Computed values

compound & system & method & remark & E$_{TS}$(covered) − E$_{TS}$(clean), both relative to the gas phase [eV] \\
\hline
HCOOH(ads) → HCOO(ads) + H(ads) on Ru(0001) with 1.3 nm⁻² of preadsorbed 2,3-dimethylbutadiene & 1.59 nm² cell, dmbd: 2,3-dimethylbutadiene & optB88-vdW//rev-vdW-DF2 & the same calculation in rev-vdW-DF2 missed its lab check on clean surfaces' barriers; the clean surface's cell may differ in width & -0.10 \\
surface reaction H$_{2}$(ad) → 2 H(ad) on Ir(111) with coadsorbed NH (7.8 nm⁻²) & surface cell area 1.03 nm² & optB88-vdW//rev-vdW-DF2 & the same calculation in rev-vdW-DF2 missed its lab check on clean surfaces' barriers; the layer has a lower arrangement that the search missed; the barrier may be too high, as the path starts above the reactants' lowest state; counts from the reactant's rearranged layer; the top may be too high, as its layer is in a higher form than the reactant's; the saddle is mainly another motion than the bond's breaking; the clean surface's value is doubtful & 0.54 \\
loss of one H atom from adsorbed CH$_{3}$OH to the Mo(110) surface, leaving CH$_{3}$O* and H*, at a chlorine precoverage of 8.9 atoms per nm² & surface cell area 1.12 nm² & RPBE//rev-vdW-DF2 & it binds differently on the clean surface & 1.55 \\
reaction Rh(cod)(Cp)* → Rh(Cp)* + cod* on Rh(111) precovered with 5.1 H per nm² & 1.57 nm² cell, cod: 1,5-cyclooctadiene & optB88-vdW//rev-vdW-DF2 & the same calculation in rev-vdW-DF2 missed its lab check on clean surfaces' barriers; DFT didn't follow the whole path; the clean surface's value is doubtful & -0.03 \\